Computed values

Compound; Symmetry; Case; Theory; Result
MgPdSn intermetallic; F-43m, No. 216; -; DFT (r2SCAN); energy of formation -0.55 eV/atom
Ti4Ru3; I4/mmm; -; DFT (r2SCAN); volume 14.7 Å³/atom
HgGa2GeAs4; I-4; -; hybrid DFT (HSE06); "theoretical least direct gap 0.08 eV; theoretical band gap with spin-orbit coupling 0.00 eV; density 6.13 g/cm³; energy above competing phases 39 meV/atom"
TiTaRe2 intermetallic; Fm-3m, No. 225; -; r²SCAN, from the optical spectrum; plasma energy of the free electrons 6.78 eV
lutetium bismuth oxide (LuBi3O6); P1, No. 1; -; DFT (r2SCAN); "density 9.45 g/cm³; cohesive energy 4.68 eV/atom"
MgPt2Al4 intermetallic; R-3m, No. 166; -; DFT (PBEsol); "shear modulus 49 GPa; Young's modulus 130 GPa"
Bi2O3; Pbca; (210) surface; r²SCAN+rVV10; ionization energy 5.20 eV
magnesium beryllium tantalum oxide (Mg2BeTa6O11); P3m1, No. 156; -; DFT (r2SCAN); "density 9.70 g/cm³; energy above competing phases 69 meV/atom; cohesive energy 6.92 eV/atom"